Q: What does r²SCAN give for the point defect O(i) in a-LaAlO3 (site mean, ε_F = ε_VBM, chemical potential taken from the total energy of the O2 molecule) (remark: the same calculation in HSE06 failed its lab check; a learned potential made the glass)?
A: The ΔH_f of the defect, charge state +1 is -0.03 eV, the ΔH_f of the defect, charge state 0 is 0.19 eV, the ΔH_f of the defect, charge state -1 is 1.58 eV and the ΔH_f of the defect, charge state -2 is 2.39 eV.

Q: What does HSE give for the point defect H(O) in a-GeO2 (site average at E_F = E_v, μ values from the H2 and O2 molecules) (remark: this method failed its lab check; a learned potential made the glass)?
A: The ΔH_f of the defect, charge state +1 is 0.11 eV, the ΔH_f of the defect, charge state 0 is 3.91 eV and the ΔH_f of the defect, charge state -1 is 7.80 eV.

Task: estimate the r²SCAN result for the point defect Re(Ga) in a-InGaZnO4 (site-averaged, E_F at VBM, referenced to hcp Re and α-Ga) (remark: the same calculation in HSE06 failed its lab check; a learned potential made the glass).
Answer: ΔH_f of the defect, charge state +3 -1.33 eV, ΔH_f of the defect, charge state +2 -0.28 eV, ΔH_f of the defect, charge state +1 1.46 eV and ΔH_f of the defect, charge state 0 3.81 eV

Q: What does r²SCAN give for Cl on O's site in amorphous ZnSnO3 (mean over sites, Fermi level at the valence band's top, against Cl2 molecules and O2 molecules) (remark: the same calculation in HSE06 failed its lab check; a learned potential made the glass; only 2 of 6 sites gave a value)?
A: The ΔH_f of the defect, charge state 0 is 2.67 eV.